First-principles data

With r2SCAN+rVV10, we obtain for antipolar orthorhombic (Pbca) ZrO2 with Si on 6.25% of the cation sites (clamped to the polar phase's (001) plane at +3% biaxial strain, in its own lowest orientation, one quasi-random Zr30Si2O64 cell) a CN_eff(Si) of 3.9, an average bond length of Si of 1.674 Å, a CN_eff(Zr) of 6.6, an average bond length of Zr of 2.163 Å, a CN_eff(O) of 3.0 and an average bond length of O of 2.099 Å.